{"compound": "Si–Si bond scission by OH⁻ in water for the silicon model cluster SiH(SiH₃)₂–SiH₃", "system": "2 further explicit waters, etchant at 1 mol/L, associative path", "method": "PBE0-D3(BJ)/SMD//B3LYP-D4", "remark": "this method missed its lab check", "Gibbs free energy of the reactant complex relative to the separated reactants at 25 °C [kJ mol⁻¹]": 31.7, "G_rel of the 1st TS (forming Si–O bond, 25 °C, zero at separated reactants) [kJ mol⁻¹]": 44.7, "relative Gibbs energy of intermediate 1 (adduct, 25 °C, separated reactants = 0) [kJ mol⁻¹]": 25.6, "G_rel of the second TS (Si–Si bond rupture, 25 °C, zero at the isolated reactants) [kJ mol⁻¹]": 52.5, "ΔG of the second intermediate vs. separated reactants (bond broken, new group bound to the center, 25 °C) [kJ mol⁻¹]": 42.8, "ΔG(separated reactants → H-transfer TS3) at 25 °C [kJ mol⁻¹]": 41.2}
{"compound": "amorphous SiO2 with 1.4 free OH per nm²", "system": "etch step (*O)3SiF + HF(g) + NH3(g) → (*O)2SiF2 + *OH + NH3(g) (HF breaking the Si-O back bond, with NH3 as the proton's relay), at the Si that starts bonded to F at 1.58, O at 1.63, O at 1.63 and O at 1.65 Å, whose 1.65 Å bond breaks, 1.45 nm² cell", "method": "HSE06-D3(BJ)//r2SCAN+rVV10 with a CCSD(T) cluster correction", "remark": "r2SCAN+rVV10 missed its lab check on barriers; a barrierless path may exist; a higher saddle may lie on the way; one patch of a glass that a learned potential made; one site of one small amorphous model; the saddle covers only a later part of the step; the surface is metastable, as it has a lower form", "reaction barrier relative to the initial structure of the pathway [eV]": 0.13, "transition state energy E_TS referenced to the free reactants [eV]": -1.14, "overall energy barrier (largest increase from any state to a subsequent one, including desorption) [eV]": 0.53}
{"compound": "otherwise H-covered Si(111)", "system": "band of the bend of GeH bonded to three Si (2 modes per cell) at the reacting site before the step Cl* + H* → HCl(g) (at two neighbouring top atoms (Ge-Cl and Ge-H)), 1.2 nm² cell", "method": "rev-vdW-DF2", "intensity-weighted harmonic frequency ΣI_iω_i/ΣI_i [1/cm]": 549}
{"compound": "the reaction CH3CH2I* → C2H5* + I* on Ru(0001) precovered with 1.3 dmbd per nm²", "system": "1.59 nm² cell, dmbd: 2,3-dimethylbutadiene", "method": "rev-vdW-DF2", "remark": "not checked against measurements", "ΔE of reaction with adsorbates at infinite separation [eV]": -1.50}
{"compound": "hydroxylated monoclinic HfO2(-111), with 2.3 terminal OH, 2.3 bridging OH and 2.3 H2O per nm²", "system": "one impact of a neutral 25 eV Ar atom, incident along the normal, aimed at a point 0.1 Å from the highest Hf atom, on a line that passes 1.78 Å from O 1.0 Å below the top and 0.10 Å from Hf 2.1 Å below the top, slab at 0 K, at the moment of the greatest force on the projectile", "method": "r2SCAN molecular dynamics", "remark": "the total energy wasn't well conserved; one trajectory, not a mean", "kinetic energy carried by the projectile [eV]": 1.35}
{"compound": "amorphous In-Ga-Zn oxide (In:Ga:Zn = 1:2:1)", "system": "O atom (bonded to 3 Ga and 1 Zn; to 2 Ga and 1 Zn without the defect; 3.84 Å from the defect) at interstitial H (charge +1; as a hydroxyl; nearest metals Ga at 2.5 Å, Ga at 2.5 Å, Zn at 2.9 Å, In at 3.0 Å and In at 4.0 Å)", "method": "r2SCAN meta-GGA", "remark": "such values missed their lab check; a learned potential made the glass; includes a lasting rearrangement of the glass", "¹⁷O quadrupolar coupling constant C_Q [MHz]": 5.51, "electric field gradient asymmetry parameter": 0.27}
{"compound": "gaseous Se(iPr)Cl", "system": "name: chloro(isopropyl)selenium", "method": "G0W0@ωB97X-D3(BJ)//ωB97X-D3(BJ)", "BE of occupied level 7 (levels counted from the highest, degeneracies grouped) [eV]": 14.2, "BE of occupied level 8 (levels counted from the highest, degeneracies grouped) [eV]": 14.7, "BE of occupied level 9 (levels counted from the highest, degeneracies grouped) [eV]": 15.6, "BE of occupied level 10 (levels counted from the highest, degeneracies grouped) [eV]": 16.2, "BE of occupied level 11 (levels counted from the highest, degeneracies grouped) [eV]": 19.1}
{"compound": "monoclinic ZrO₂", "space_group": "P2₁/c", "system": "La-vacancy pair (La_Zr–V_O), charge -2, spin 1/2, on the O site with 3 Zr at a mean 2.09 Å, about C1 symmetry, nucleus: O with 4 Zr at 2.15 to 2.25 Å, 2.2 Å from the atom with the most spin", "method": "DD-PBE0 on HSE06 geometries", "isotropic ¹⁷O HFCC [MHz]": -0.03, "anisotropic ¹⁷O hyperfine coupling constant b (A∥ = a + 2b) [MHz]": -4.66, "nuclear quadrupole coupling constant of ¹⁷O [MHz]": 0.21, "Voronoi spin population of the atom [electrons]": 0.056}
{"compound": "4H-SiC", "system": "B-vacancy pair (B_C–V_Si), on the hexagonal site of Si and the quasi-cubic site of C, net spin 0 μB at charge +3 and 1 μB at charge +2", "method": "DD-r2SCAN", "remark": "it has rearranged away from the named sites; the spin is unsure; may be a broken-symmetry spin state; one charge is never the lowest (negative U); such barriers missed their lab check, and real ones can be far lower", "classical hole-capture energy barrier from the crossing of the configuration-coordinate curves, initial charge +2 [eV]": 0.12, "nonradiative hole capture barrier in the Marcus approximation, charge state +2 before capture [eV]": 0.15}
{"compound": "free pair of neutral lutetium and tantalum atoms", "system": "lowest electronic state found", "method": "scalar-relativistic r2SCAN", "HOMO eigenvalue at an interatomic distance of 0.4 Å [eV]": -3.31, "HOMO eigenvalue at an interatomic distance of 0.45 Å [eV]": -2.76, "HOMO eigenvalue at an interatomic distance of 0.5 Å [eV]": -5.01, "HOMO eigenvalue at an interatomic distance of 0.6 Å [eV]": -5.20, "HOMO eigenvalue at an interatomic distance of 0.7 Å [eV]": -5.92, "HOMO eigenvalue at an interatomic distance of 0.8 Å [eV]": -4.89}
{"compound": "the reaction Al(N(CH3)3)* → Al* + N(CH3)3* on Al/Cu-terminated η2-CuAl(001) (axes b < c < a)", "method": "harmonic transition-state theory on RPBE//rev-vdW-DF2", "log10 k_fwd (s⁻¹) at 200 °C": 6.6, "log10 k_fwd (s⁻¹) at 300 °C": 7.8, "log10 k_fwd (s⁻¹) at 400 °C": 8.6, "log10 of the reverse reaction rate per site in s⁻¹ at unit coverages and 300 °C": 9.1}
{"compound": "ZnO", "space_group": "P6₃mc", "system": "wurtzite structure, under a constant hydrostatic pressure of 8 GPa, in shear on (0001) along [1-100], other stresses relaxed, stress and strain counted from the hydrostatic state", "method": "DFT (PBEsol)", "remark": "not checked against measurements", "theoretical strength in shear τ_th (first local maximum of the Cauchy stress) [GPa]": 5.91, "γ_eng at τ_peak [%]": 31.5}